Calculations on the reaction SiCl3OC(CH3)(CHC(CH3)(O))* → SiCl2OC(CH3)(CHC(CH3)(O))* + Cl* on Sc/Si-terminated ScSi(010) (axes c < a < b) with optB88-vdW//rev-vdW-DF2 (remark: not checked against measurements; a lower, chelated state may have been missed) yield a surface reaction energy ΔE, each adsorbate in its own cell of -2.45 eV.
Calculations on an N atom (bonded to 2 H and C, and to Zn of the surface; donating an H bond to F) of intact adsorbed aniline on fluorinated w-ZnO(101̄0), 11.9 F nm⁻² (coverage 0.75 per nm²) with r2SCAN on r2SCAN+rVV10 geometries (remark: the surface is metastable, as it has a lower form; a bond of the surface opens) yield a ground-state Bader charge of N of -1.25 e, a Q_Bader of N (final state, incl. core-hole charge) of -1.29 e and a number of electrons gained by the adsorbate on core-hole formation from Bader analysis, which overestimates the charge transfer of 0.19.
Calculations on the band of the O-H stretch of hydrogen-bonded OH bonded to three La (one mode per cell) at the reacting site after the step O-H* + MoO2Cl2 → O-MoO2Cl* + HCl on hydroxylated hexagonal La₂O₃(0001) surface with 10.0 OH/nm² (1.2 nm² cell) with r2SCAN+rVV10 (remark: one of several forms of this termination; the product may have lower forms) yield a mean bond length ⟨r⟩ of the stretching bonds of 0.965 Å, a Cartesian interatomic force constant along the bond of 48.2 eV/Å² and a H···O hydrogen bond distance of 2.12 Å.
Calculations on a Si atom (bonded to 1 H at 1.47 Å, 2 Si at 2.31 to 2.33 Å and 1 Ge at 2.39 Å; bonded to the added H; 1.5 Å into the Si0.75Ge0.25 from the Si0.75Ge0.25/SiO2 interface at the channel's upper face) at a Si vacancy with added 4 H (charge 0; 3.0 Å into the Si0.75Ge0.25 from the Si0.75Ge0.25/SiO2 interface at the channel's upper face) in a stack of HfO₂/SiO₂/Si₀.₇₅Ge₀.₂₅(001) (channel strained to Si) with PBEsol ΔSCF on HSE06 geometries (remark: atoms' shifts narrowly missed their lab check; one small model of the interface; the alloy is an ordered stand-in; the frozen core made Si's shifts 12% too large in test molecules) yield a Si 2p CLS vs. the mean BE in the defect-free Si₀.₇₅Ge₀.₂₅ interior of -0.13 eV, an initial-state Si 2p CLS vs. the mean line of the defect-free Si₀.₇₅Ge₀.₂₅ interior of -0.44 eV and a screening contribution to the Si 2p core-level shift, referenced to the average inside the Si₀.₇₅Ge₀.₂₅ without the defect of 0.31 eV.
With optB86b-vdW on r2SCAN geometries, we obtain for Re in solid solution in NiSi₂ (Fm3̄m) (rich limits set by the pure elements or spontaneous vacancies, ignoring other compounds) (remark: not checked against measurements) a Q_int (equilibrium, Ni-rich, from the most stable site) of 4.72 eV and a Q_int (equilibrium, Si-rich, from the most stable site) of 5.70 eV.
With LAK with a full core hole on r2SCAN geometries, we obtain for an O atom (neighbours Ga at 1.86 Å (which has 4 O), Ga at 1.90 Å (4 O), Zn at 2.05 Å (4 O), Zn at 2.10 Å (4 O)) in amorphous 1:3:6 indium-gallium-zinc oxide (defect-free, quenched sample 8, 1 eV broadening, energy scale calibrated to ZnO's measured peak) (remark: not checked against measurements; a learned potential made the glass) a σ_peak (O K-edge absorption, 1st of 3 peaks) of 1.36 Mb, an O K-edge XAS intensity at the top of peak 2 of 3 (as a cross section) of 1.31 Mb and an oxygen K-edge X-ray absorption cross section at peak 3 of 3 of 0.32 Mb.
Calculations on P on Al's site in wurtzite AlN (P63mc) (charge -1, spin 1/2, about Cs symmetry, nucleus: Al with 4 N at 1.87 to 1.90 Å, 6.63 Å from the atom with the most spin, mean of 2 alike) with HSE06 hybrid DFT (remark: this charge is never the stable one) yield a ²⁷Al CQ of 2.03 MHz, an EFG asymmetry (Vxx − Vyy)/Vzz of 0.77 and an integrated spin magnetization in the atom's Voronoi volume of 0.002 electrons.
Calculations on an isolated In adatom at the A step of stepped Co(0001) (square microfacet) with RPBE yield an energy change on moving from the terrace to the foot of the step of -0.408 eV.
Calculations on an O atom (bonded to 1 Ga and 3 Zn; 3.09 Å from the defect) at interstitial H (charge +1; as a hydroxyl; nearest metals Ga at 2.3 Å, Ga at 2.4 Å, Ga at 2.6 Å, Ga at 3.3 Å and Ga at 3.3 Å) in amorphous Ga-Zn oxide (Ga:Zn = 2:1) with r2SCAN meta-GGA (remark: such values missed their lab check; a learned potential made the glass) yield a ¹⁷O C_Q of -3.68 MHz and an electric-field-gradient (EFG) asymmetry η of 0.25.
With r2SCAN+rVV10, we obtain for a single Au adatom on monolayer WSe2 under 3% of biaxial tension (remark: this method missed its lab check on metal adatoms) an energy of adsorption from the free atom (negative for stable adsorption) of -0.970 eV.
Calculations on the reaction H2S(g) → S(surface) + H2(g) on Au(100) surface carrying 0.7 adsorbed sulfur atoms per nm², with no termination before adsorption (1.34 nm² cell) with r2SCAN+rVV10 (remark: this method missed its lab check) yield a mean energy of reaction for building up this coverage from zero of -0.67 eV.
Calculations on an In atom (with a share of the trapped electrons; neighbours O at 2.11, 2.13, 2.14, 2.16 and 2.46 Å; nearest metal In at 2.96 Å; 2.21 Å from the defect) at an O vacancy with one H 2.0 Å away (charge -1; as H on metal; the missing O was bonded to 3 In and 1 Ga; the metals nearest to the vacant site are Ga at 1.8 Å, In at 1.8 Å, In at 2.2 Å, In at 2.4 Å and Ga at 3.8 Å) in amorphous 3:2:1 indium-gallium-zinc oxide with HSE06 on r2SCAN geometries (remark: such values missed their lab check, which had only other elements; a learned potential made the glass; it may ionize in a larger cell; metals trap two of the electrons, and in HSE06 such forms are almost never as stable as charge +1) yield a ¹¹⁵In NMR quadrupolar coupling parameter C_Q of 159 MHz and an electric-field-gradient (EFG) asymmetry η of 0.74.
With DFT (PBEsol), we obtain for polar orthorhombic (Pca21) Hf0.25Zr0.75O2 with Al on 6.25% of the cation sites and compensating vacancies on 1.56% of the O sites (stress-free, one quasi-random Zr23Hf7Al2O63 cell, uniform polarization reversal through the tetragonal structure) (remark: the same calculation in r2SCAN+rVV10 missed its lab check; real films switch at far lower fields) a theoretical intrinsic coercivity from the steepest slope of the polarization-reversal path, forward of 7.2 MV/cm and an ideal coercive field from the steepest point of the switching energy profile, backward of 3.6 MV/cm.
Calculations on the reaction Ni(iPr-dad)2(g) + 5 CH3OH(g) → Ni(s) + 4 HCN(g) + 5 CO(g) + 12 CH4(g) (iPr-dad: 1,4-diisopropyl-1,4-diazabutadiene) with RPBE//rev-vdW-DF2 (remark: this method missed its lab check, putting depositions too far uphill) yield an electronic energy of reaction of 0.46 eV, a reaction free energy at 200 °C with each gas at 1 bar of -11.73 eV, a reaction free energy at 300 °C with each gas at 1 bar of -13.95 eV and a reaction free energy at 400 °C with each gas at 1 bar of -16.15 eV.
Calculations on the overall reaction Mo(C₆H₆)₂(g) + 8 SiHCl₃(g) = MoSi₂(s) + 2 C₆H₆(g) + 6 SiCl₄(g) + 4 H₂(g) with ωB97M(2) with measured sublimation enthalpies and rev-vdW-DF2's formation energy of the solid (remark: the same calculation in ωB97M-V missed its lab check) yield a ΔHr at 298 K of -2.78 eV.
Calculations on AlAs (F-43m) (in hydrostatic tension) with r2SCAN meta-GGA yield a dilatation (V − V0)/V0 at mean linear strain εm = 0.8% of 2.4 %, a dilatation (V − V0)/V0 at mean linear strain εm = 2% of 6.1 %, a dilatation (V − V0)/V0 at mean linear strain εm = 4% of 12.5 %, a dilatation (V − V0)/V0 at mean linear strain εm = 6% of 19.1 %, a dilatation (V − V0)/V0 at mean linear strain εm = 8% of 26.0 % and a dilatation (V − V0)/V0 at mean linear strain εm = 10% of 33.1 %.